DFT results

Ba2H6Mg (space group P-3m1, #164)
functional: r2SCAN with independent particles and HSE06's gap
Abbe number: 17.5
difference in optical absorption threshold between polarizations: 0.35 eV
electronic contribution to the relative permittivity at the independent-particle level: 4.21
maximum theoretical power conversion efficiency (PCE) of a solar absorber layer 500 nm thick: 0.0 %
optical absorption coefficient α at 589 nm: 0.00 per μm

PbSi3Te4 (space group Pm-3m, #221)
functional: r2SCAN+rVV10, with independent particles
film k at 248 nm: 1.78
film RI at 248 nm: 0.53